Simulation summary

crystal	case	method	remark	result
bare Cu(111) surface	HfCl4 adsorbed on a full inhibitor layer of pyridine (bound by pyridine → C5H4N* + ½ H2; 4.7 per nm²), less one molecule per cell,, 1.48 nm² surface unit cell	transition-state theory on optB88-vdW//r2SCAN+rVV10	not checked against measurements; it binds more strongly between the inhibitors; rates may be too high at low temperature; with estimated vibrations	log10 k_des (k_des in s⁻¹) for desorption of the intact molecule at 150 °C 7.7; log10 k_des (k_des in s⁻¹) for desorption of the intact molecule at 250 °C 9.4; log10 k_des (k_des in s⁻¹) for desorption of the intact molecule at 350 °C 10.6
Si(100)-(2×1), with one H on each dimer atom, carrying the product of MoOCl4 → MoOCl3* + Cl* (opening one of the surface's Si-Si bonds)	H2 adsorbed, 1.18 nm² surface unit cell	transition-state theory on HSE06-D3(BJ)//r2SCAN+rVV10	not checked against measurements; the precursor's own reaction is doubtful	log10 k_des (k_des in s⁻¹) for desorption of the intact molecule at 150 °C 12.8; log10 k_des (k_des in s⁻¹) for desorption of the intact molecule at 250 °C 12.8; log10 k_des (k_des in s⁻¹) for desorption of the intact molecule at 350 °C 12.7; log10 k_des (k_des in s⁻¹) for desorption of the intact molecule at 450 °C 12.7
model SiOCH: methylated a-SiO2, 2.8 Si-CH3 nm⁻², 1.4 OH nm⁻²	H2 adsorbed on a full inhibitor layer of (dimethylamino)dimethyl(octyl)silane (bound by SiMe2(nOct)(NMe2) + H* → SiC10H23* + C2H7N; 0.7 per nm²), 1.45 nm² surface unit cell	transition-state theory on optB88-vdW//r2SCAN+rVV10	r2SCAN+rVV10 missed its lab check on layers' densities and losses; one patch of a glass that a learned potential made; the slab may have a lower form	log10 k_des (k_des in s⁻¹) for desorption of the intact molecule at 150 °C 12.5; log10 k_des (k_des in s⁻¹) for desorption of the intact molecule at 250 °C 12.6; log10 k_des (k_des in s⁻¹) for desorption of the intact molecule at 350 °C 12.6; log10 k_des (k_des in s⁻¹) for desorption of the intact molecule at 450 °C 12.6
amorphous HfO2 film surface with an areal OH density of 6.7/nm²	(cyclopentadienyl)trimethoxohafnium adsorbed on a full inhibitor layer of acetic acid (bound by AcOH + OH* → C2H3O2* + H2O; 6.7 per nm²), less one molecule per cell,, 1.19 nm² surface unit cell	transition-state theory on rev-vdW-DF2//r2SCAN+rVV10	not checked against measurements; one patch of a glass that a learned potential made; with estimated vibrations	log10 k_des (k_des in s⁻¹) for desorption of the intact molecule at 150 °C 12.1
clean (100)-oriented TiN surface	Mo(CO)6 adsorbed on a full inhibitor layer of aniline (bound by aniline → C6H6N* + ½ H2; 4.5 per nm²), 1.78 nm² surface unit cell	transition-state theory on optB88-vdW//r2SCAN+rVV10	not checked against measurements; with estimated vibrations	log10 k_des (k_des in s⁻¹) for desorption of the intact molecule at 150 °C 12.7
bare W(110)	isopropoxodimethylaluminium adsorbed on a full inhibitor layer of butanethiol (bound by BuSH → C4H9S* + ½ H2; 6.1 per nm²), less one molecule per cell,, 1.48 nm² cell	transition-state theory on optB88-vdW//r2SCAN+rVV10	not checked against measurements; the reference layer relaxed to a lower form; with estimated vibrations	log10 k_des (k_des in s⁻¹) for desorption of the intact molecule at 150 °C 10.0; log10 k_des (k_des in s⁻¹) for desorption of the intact molecule at 250 °C 11.4; log10 k_des (k_des in s⁻¹) for desorption of the intact molecule at 350 °C 12.4
bare Ru(0001) surface	triethylaluminium adsorbed on a full inhibitor layer of butanethiol (bound by BuSH → C4H9S* + ½ H2; 5.7 per nm²), 1.57 nm² surface unit cell	transition-state theory on r2SCAN+rVV10	not checked against measurements; with estimated vibrations	log10 k_des (k_des in s⁻¹) for desorption of the intact molecule at 150 °C 12.3